DFT results

Crystal & System & Functional & Remark & kB T² d ln k_des/dT for the gaseous product at 250 °C [eV] & Base-10 logarithm of the product desorption rate constant in s⁻¹ at 250 °C \\
\hline
SiOCH model surface of methylated a-SiO2 (2.8 Si-CH3/nm², 1.4 OH/nm²) & reaction O-H* + Zr(NMe2)4 → O-Zr(NMe2)3* + HNMe2 (Zr(NMe2)4 = tetrakis(dimethylamido)zirconium), 1.45 nm² cell, gas at 10 Pa & transition-state theory on ωB97M-V//r2SCAN+rVV10 & not checked against measurements; an upper limit; one patch of a glass that a learned potential made; the slab may have a lower form & 0.68 & 11.0 \\